Computed values

compound & symmetry & case & functional & remark & result \\
\hline
C & Fd-3m & interstitial Si, charge -1, 1 unpaired electron, no free-carrier scattering & r2SCAN + T-matrix and Boltzmann transport & this method missed its lab check on dopants that give free carriers; leaves out scattering by the defect's spin or reorientation & lattice thermal conductivity κL (300 K, 1e17 defects/cm³) 2320 W/mK; κ_lat(300 K) at a defect concentration of 1×10¹⁸ cm⁻³ 2150 W/mK; phonon contribution to the thermal conductivity at 300 K with 1 × 10¹⁹ defects per cm³ 1420 W/mK; lattice thermal conductivity at 300 K for a defect concentration of 1 × 10²⁰ cm⁻³ 557 W/mK \\
rutile SnO2 & - & oxygen monovacancy (V_O), net charge +2 per defect, number density 1 x 10^20/cm^3, scattering by free charge carriers excluded & r2SCAN + T-matrix and Boltzmann transport & this method missed its lab check on dopants that give free carriers; the defect's scattering is probably a little low; a lower structure may have been missed; this charge state may not be the stable one & lattice thermal conductivity perpendicular to the c axis at 300 K 29.1 W/mK; lattice thermal conductivity along the c axis at 300 K 43.6 W/mK \\
GaN & - & oxygen incorporated on the nitrogen sublattice, direction-averaged, q = +1, n_def = 1e20 cm⁻³, carrier-phonon scattering not included & HSE06 (partly with r2SCAN force constants) + T-matrix and Boltzmann transport & the same calculation in r2SCAN missed its lab check on dopants that give free carriers; the defect's scattering is probably a little low & LTC at 300 K with a 20 nm boundary MFP 19.2 W/mK; LTC at 300 K with a 100 nm boundary MFP 49.5 W/mK; LTC at 300 K with a 1000 nm boundary MFP 111 W/mK \\
4H-SiC & P63mc & La on Si's site, 4H polytype, quasi-cubic (k) Si site, charge -1, no free-carrier scattering, averaged over directions & r2SCAN + T-matrix and Boltzmann transport & this method missed its lab check on dopants that give free carriers; the defect's scattering is probably a little low & lattice thermal conductivity κL (300 K, 1e17 defects/cm³) 425 W/mK; κ_lat(300 K) at a defect concentration of 1×10¹⁸ cm⁻³ 399 W/mK; phonon contribution to the thermal conductivity at 300 K with 1 × 10¹⁹ defects per cm³ 296 W/mK; lattice thermal conductivity at 300 K for a defect concentration of 1 × 10²⁰ cm⁻³ 129 W/mK \\
cubic BAs & F-43m & chlorine incorporated on the arsenic sublattice, charge state 0, 2 unpaired spins, defect concentration 1e20 cm⁻³ & HSE06 (partly with r2SCAN force constants) + T-matrix and Boltzmann transport & the same calculation in r2SCAN missed its lab check; leaves out scattering by the defect's spin or reorientation; from a small supercell, whose images affect the defect strongly & lattice thermal conductivity at 300 K with defect scattering from the mass difference only 299 W/mK; κ_lat at 300 K with the defect modeled as a pure force-constant perturbation 126 W/mK \\
bixbyite In2O3 & Ia-3 & Be on In's site, C2-symmetric In site, charge -1, Be relaxed off the site, no free-carrier scattering, 1e20 defects/cm³ & HSE06 (partly with r2SCAN force constants) + T-matrix and Boltzmann transport & the same calculation in r2SCAN missed its lab check on dopants that give free carriers; the defect's scattering is probably a little low & LTC at 300 K with a 20 nm boundary MFP 3.36 W/mK; LTC at 300 K with a 100 nm boundary MFP 5.34 W/mK; LTC at 300 K with a 1000 nm boundary MFP 8.73 W/mK \\
alpha-Ga2O3 & R-3c & directionally averaged & PBEsol (partly with r2SCAN force constants) + Boltzmann transport (3- and 4-phonon and isotope scattering) & not checked against measurements & LTC at 300 K with a 20 nm boundary MFP 5.75 W/mK; LTC at 300 K with a 100 nm boundary MFP 8.86 W/mK; LTC at 300 K with a 1000 nm boundary MFP 12.9 W/mK \\
AlN & - & manganese at an interstitial site, direction-averaged, q = +1, n_def = 1e20 cm⁻³, carrier-phonon scattering not included & PBEsol (partly with r2SCAN force constants) + T-matrix and Boltzmann transport & the same calculation in r2SCAN missed its lab check on dopants that give free carriers; the defect's scattering is probably a little low & phonon thermal conductivity at 300 K including only the defect's force-constant perturbation and not its mass 216 W/mK \\
zinc-blende GeSi & F-43m & tantalum incorporated on the silicon sublattice, chemically ordered cell, 1E20 defects/cc, each of charge +1, Ta relaxes to a quasi-interstitial position next to its vacated site, carrier scattering of phonons omitted & PBEsol (partly with r2SCAN force constants) + T-matrix and Boltzmann transport & the same calculation in r2SCAN missed its lab check on dopants that give free carriers; from a small supercell, whose images affect the defect strongly; the real, disordered material conducts heat much less well; the force constants are rough & lattice thermal conductivity at 300 K with defect scattering from the mass difference only 41.4 W/mK; κ_lat at 300 K with the defect modeled as a pure force-constant perturbation 29.9 W/mK \\
ZnInGaO4 & R3m & vacancy on O's site, ordered model, (3 Ga + 1 Zn)-coordinated O site, charge +2, no free-carrier scattering, averaged over directions & PBEsol (partly with r2SCAN force constants) + T-matrix and Boltzmann transport & the same calculation in r2SCAN missed its lab check on dopants that give free carriers; the defect's scattering is probably a little low; the change in the bonds probably reaches beyond the atoms calculated; the real, disordered material conducts heat much less well; a lower structure may have been missed; this charge state may not be the stable one & lattice thermal conductivity κL (300 K, 1e17 defects/cm³) 23.2 W/mK; κ_lat(300 K) at a defect concentration of 1×10¹⁸ cm⁻³ 23.1 W/mK; phonon contribution to the thermal conductivity at 300 K with 1 × 10¹⁹ defects per cm³ 22.5 W/mK; lattice thermal conductivity at 300 K for a defect concentration of 1 × 10²⁰ cm⁻³ 18.6 W/mK; κph (T = 300 K, n_def = 1 × 10²¹ cm⁻³) 10.3 W/mK \\
MgO & - & calcium incorporated on the magnesium sublattice, zero net charge & r2SCAN + T-matrix and Boltzmann transport & this method missed its lab check & lattice thermal conductivity κL (300 K, 1e17 defects/cm³) 53.8 W/mK; κ_lat(300 K) at a defect concentration of 1×10¹⁸ cm⁻³ 53.7 W/mK; phonon contribution to the thermal conductivity at 300 K with 1 × 10¹⁹ defects per cm³ 52.9 W/mK; lattice thermal conductivity at 300 K for a defect concentration of 1 × 10²⁰ cm⁻³ 47.4 W/mK; κph (T = 300 K, n_def = 1 × 10²¹ cm⁻³) 31.0 W/mK \\
zinc-blende InAs & F-43m & Ga on In's site, neutral, 1e20 defects/cm³ & r2SCAN + T-matrix and Boltzmann transport & this method missed its lab check; the host's gap nearly or wholly closes in this functional & lattice thermal conductivity at 300 K with defect scattering from the mass difference only 21.9 W/mK; κ_lat at 300 K with the defect modeled as a pure force-constant perturbation 21.7 W/mK \\
InP & - & chlorine incorporated on the phosphorus sublattice, net charge +2 per defect, number density 1 x 10^20/cm^3, scattering by free charge carriers excluded & PBEsol (partly with r2SCAN force constants) + T-matrix and Boltzmann transport & the same calculation in r2SCAN missed its lab check on dopants that give free carriers & lattice thermal conductivity at 300 K with defect scattering from the mass difference only 50.9 W/mK \\
AlSb & - & boron incorporated on the aluminum sublattice, N_defect = 1E+20 cm-3, zero defect charge & r2SCAN + T-matrix and Boltzmann transport & this method missed its lab check & lattice thermal conductivity at 300 K with defect scattering from the mass difference only 59.1 W/mK; κ_lat at 300 K with the defect modeled as a pure force-constant perturbation 35.9 W/mK \\
baddeleyite-type HfO2 & - & hydrogen incorporated on the oxygen sublattice, three-coordinate oxygen site with hydrogen relaxed off center, charge state -1, defect density 1 × 10^20 cm^-3, without electron-phonon scattering, orientationally averaged & r2SCAN + T-matrix and Boltzmann transport & this method missed its lab check on dopants that give free carriers; the change in the bonds probably reaches beyond the atoms calculated; the host's anharmonic force constants fit less well than usual & lattice thermal conductivity at 300 K with defect scattering from the mass difference only 13.0 W/mK \\
zinc-blende GaAs & F-43m & interstitial Mo, neutral & HSE06 (partly with r2SCAN force constants) + T-matrix and Boltzmann transport & the same calculation in r2SCAN missed its lab check; from a small supercell, whose images affect the defect strongly & lattice thermal conductivity κL (300 K, 1e17 defects/cm³) 46.1 W/mK; κ_lat(300 K) at a defect concentration of 1×10¹⁸ cm⁻³ 45.4 W/mK; phonon contribution to the thermal conductivity at 300 K with 1 × 10¹⁹ defects per cm³ 40.1 W/mK; lattice thermal conductivity at 300 K for a defect concentration of 1 × 10²⁰ cm⁻³ 23.7 W/mK; κph (T = 300 K, n_def = 1 × 10²¹ cm⁻³) 9.64 W/mK \\